Within r2SCAN meta-GGA, interstitial Na in amorphous Ru₇₂B₂₈ (seeded in the largest open-volume sites and relaxed, site-averaged) (remark: a learned potential made the glass) is found to have a q_Bader(Na) at the lowest-barrier saddle point of 0.76 e, a volume of the Bader basin of Na at the easiest hop's saddle of 6.5 Å^3, a local magnetic moment of Na at the transition state of the lowest-barrier jump of 0 Bohr magnetons and a nearest-neighbor distance of Na at the saddle point of the lowest-barrier hop of 2.39 Å.
Within r2SCAN meta-GGA, Na migration by the vacancy mechanism in Nb in Im-3m (on Nb's site, paired with a vacancy of Nb) is found to have a Bader charge of Na in the lowest-energy configuration of 0.70 e, a Na magnetic moment in the lowest-energy configuration of 0 Bohr magnetons, a defect relaxation volume in the ground state of -3.1 Å^3 and a nearest sodium-niobium separation in the lowest-energy state of 2.91 Å.
Within r2SCAN meta-GGA, a Na substitutional on Ir (NaIr) in iridium oxide in P4₂/mnm is found to have a QTAIM atomic charge q(Na) of 0.86 e, a Na site moment, m(Na) of 0 Bohr magnetons, a trace of the relaxation volume tensor of 3.0 Å^3 and a shortest Na-O interatomic distance of 2.08 Å.
Within r2SCAN meta-GGA, Na diffusion via vacancies in rhodium aluminide in Pm3̄m (occupying the Al lattice site, associated with a missing Al atom) is found to have a q_Bader(Na) at the transition state of 0.75 e, a magnetic moment of Na at the transition state of 0 Bohr magnetons, a saddle-point relaxation volume of 4.2 Å^3, a minimum Na-Rh distance at the transition state of 2.63 Å and a minimum Na-Al distance at the transition state of 2.95 Å.
Na migration by the vacancy mechanism in ScAl in Pm-3m (on Sc's site, paired with a vacancy of Sc) was studied in r2SCAN meta-GGA, where its q_Bader(Na) at the transition state equals 0.75 e, its magnetic moment of Na at the transition state equals 0 Bohr magnetons, its saddle-point relaxation volume equals 2.4 Å^3, its minimum Na-Al distance at the transition state equals 2.88 Å and its minimum Na-Sc distance at the transition state equals 3.14 Å.
Within r2SCAN meta-GGA, the Na-Hf pair (Naᵢ–Hf(Si)) in quartz (silica) in P3₂21 (charge +1, atom: Na with 6 O at 2.23 to 2.48 Å and 2 Si at 2.81 to 2.87 Å, part of the defect) is found to have a Na Bader charge q (ground state) of 0.88 e.
A Na substitutional on Zr (NaZr) in zirconium carbide in Fm3̄m was studied in r2SCAN meta-GGA, where its QTAIM atomic charge q(Na) equals 0.80 e, its Na site moment, m(Na) equals 0 Bohr magnetons, its trace of the relaxation volume tensor equals 2.5 Å^3 and its shortest Na-C interatomic distance equals 2.48 Å.
Within r2SCAN meta-GGA, Na interstitial migration in tantalum hemicarbide in P3̄m1 is found to have a Bader charge of Na in the lowest-energy configuration of 0.59 e, a Na magnetic moment in the lowest-energy configuration of 0 Bohr magnetons, a defect relaxation volume in the ground state of 16.1 Å^3, a nearest sodium-tantalum separation in the lowest-energy state of 2.38 Å and a nearest sodium-carbon separation in the lowest-energy state of 2.44 Å.